* α-cristobalite SiO2(101) with 4.9 single silanols per nm², reaction O-Ge(OEt)3* + Sb(SiMe3)3 → O-Ge(OEt)2(Sb(SiMe3)2)* + SiMe3(OEt) (ligand swap with a co-reactant; following O-H* + Ge(OEt)4 → O-Ge(OEt)3* + EtOH; the grafted Ge is bonded to one O of the surface), 1.63 nm² cell: RPBE//r2SCAN+rVV10 (remark: not checked against measurements) activation barrier (from the adsorbed state) 1.27 eV, transition-state energy (relative to the separated reactants) 2.08 eV, reverse barrier (from the adsorbed products) 2.48 eV, overall barrier (largest rise from any state to a later one, desorption included) 2.08 eV